orthorhombic IrF4 (#43); DFT-r2SCAN; sizes of spin moments (with spin-orbit coupling, Ir) 0.33 μB; net spin moment (with spin-orbit coupling) 0.73 μB per formula unit
monoclinic Ag8AuIn2 (#12), 197Au Mössbauer spectrum; DFT-r2SCAN; quadrupole splitting (Au) -0.20 mm/s
triclinic Fe4Al11 (#2); DFT-r2SCAN; mean Bader charge (Fe) -3.89 e
Hf2ZrCoIr2Al3 (Amm2); DFT-r2SCAN; field gradient Vzz (Ir) 43.0 ×10²¹ V/m²; field gradient's asymmetry (Ir) 0.04; quadrupole coupling size (Ir) 848 MHz; highest NQR line (Ir) 424 MHz